First-principles data

MgMnBi2S4Br2 (C2/m) by PBEsol+U (remark: not the ground state) -> net moment 0.5 μB per atom